DFT-r2SCAN gives CuAlSi2P4 (Pc) a crystal density of 3.04 g/cm³, an energy relative to competing phases of 11 meV per atom and a cohesive energy of 4.20 eV atom⁻¹.